{"formula": "Sn5Ge5Si2", "sg": "Pm", "case": "Bi substituting for Ge (next to 1 Ge and 3 Sn), 1 in 10", "xc": "LDA", "remark": "doubtful: it includes the strain energy of another functional's geometry", "ΔE_sub [eV]": 0.8}